First-principles data

With HSE06+D3, we obtain for C$_7$H$_8$N$_4$Te (#4) (-2% biaxial strain parallel to (010)) a mean atomic volume of 11.1 A^3/atom.